We ran r²SCAN on Cu7Zn5 (space group Cm) and found that its mean Cu Bader volume is 12.2 Å³ and its mean Zn Bader volume is 12.4 Å³.

When Ra2CrPaO6 (space group Fm-3m) is calculated with r²SCAN+U, the mean Ra Bader volume is 24.6 Å³, the mean Cr Bader volume is 8.1 Å³, the mean Pa Bader volume is 15.0 Å³ and the mean O Bader volume is 13.2 Å³.

We ran r²SCAN on ScSnO2 (space group R-3m) and found that its mean Sc Bader volume is 8.4 Å³, its mean Sn Bader volume is 22.9 Å³ and its mean O Bader volume is 14.1 Å³.

We ran r²SCAN on Y3AgO6 (space group P-1) and found that its mean Ag Bader volume is 15.3 Å³, its mean Y Bader volume is 12.3 Å³ and its mean O Bader volume is 13.8 Å³.

When EuSi (space group Cmcm) is calculated with r²SCAN, the mean Eu Bader volume is 22.1 Å³ and the mean Si Bader volume is 27.8 Å³.

When Ba2Cu5Al5 (space group Amm2) is calculated with r²SCAN, the mean Ba Bader volume is 26.6 Å³, the mean Cu Bader volume is 22.3 Å³ and the mean Al Bader volume is 12.9 Å³.

When La3Y3ScSe8 (space group R-3m) is calculated with r²SCAN+rVV10, the mean La Bader volume is 23.1 Å³, the mean Y Bader volume is 15.8 Å³, the mean Sc Bader volume is 11.8 Å³ and the mean Se Bader volume is 34.0 Å³.

We ran r²SCAN on SrMg9Al3 (space group C2/m) and found that its mean Sr Bader volume is 22.0 Å³, its mean Mg Bader volume is 12.3 Å³ and its mean Al Bader volume is 51.2 Å³.

We ran r²SCAN on Ca3InP3 (space group Pnma) and found that its mean Ca Bader volume is 14.4 Å³, its mean In Bader volume is 20.3 Å³ and its mean P Bader volume is 35.2 Å³.

We ran r²SCAN+rVV10 on K2YGaI6 (space group R3) and found that its mean K Bader volume is 23.4 Å³, its mean Y Bader volume is 16.0 Å³, its mean Ga Bader volume is 24.1 Å³ and its mean I Bader volume is 55.0 Å³.

We ran r²SCAN on SrMgIn11 (space group C2/m) and found that its mean Sr Bader volume is 23.6 Å³, its mean Mg Bader volume is 7.7 Å³ and its mean In Bader volume is 29.3 Å³.

We ran r²SCAN on Rb3Nb(O2)4 (space group I-42m) and found that its mean Rb Bader volume is 25.2 Å³, its mean Nb Bader volume is 8.9 Å³ and its mean O Bader volume is 14.5 Å³.